First-principles data

When RuVTe3 (space group P21/m) is calculated with r2SCAN+rVV10, the bulk modulus B is 35 GPa.
We ran DFT (r2SCAN) on monoclinic AgP2 (silver diphosphide) (space group P2_1/c) and found that its bulk modulus B is 72 GPa.
When Ba3Pt2Sb3 (space group Cmcm) is calculated with DFT (r2SCAN), the bulk modulus B is 48 GPa.
We ran r2SCAN+rVV10 on monoclinic Nb4S2Se2Ta (space group C2/m) and found that its bulk modulus B is 138 GPa.
When C8O4Se2 (space group Pnnm) is calculated with r2SCAN+rVV10, the bulk modulus B is 16 GPa.
We ran DFT (r2SCAN) on cubic AsNi7Si16 (space group Fm-3m) and found that its bulk modulus B is 144 GPa.
When CaSb2F8 (space group C2/m) is calculated with r2SCAN+rVV10, the bulk modulus B is 33 GPa.
We ran r2SCAN+U+rVV10 on rhombohedral AlO3V (space group R-3) and found that its bulk modulus B is 243 GPa.
When orthorhombic GaS4Y6 (space group Cmcm) is calculated with DFT (PBEsol), the bulk modulus B is 87 GPa.
When ScNi2Al (space group Fm-3m) is calculated with DFT (PBEsol), the bulk modulus B is 145 GPa.
When orthorhombic BaS3 (barium trisulfide) (space group P2_12_12) is calculated with r2SCAN+rVV10, the bulk modulus B is 35 GPa.
When tetragonal HgO2Rb2 (space group I4/mmm) is calculated with DFT (r2SCAN), the bulk modulus B is 29 GPa.
When PmAg4Cd (space group F-43m) is calculated with DFT (r2SCAN), the bulk modulus B is 88 GPa.
When tetragonal Ag2LiPS4 (space group I-42m) is calculated with DFT (r2SCAN), the bulk modulus B is 47 GPa.
We ran r2SCAN+rVV10 on CsCl-type BiTh and found that its bulk modulus B is 76 GPa.
We ran r2SCAN+rVV10 on orthorhombic BaSb3Sr (space group Pnna) and found that its bulk modulus B is 35 GPa.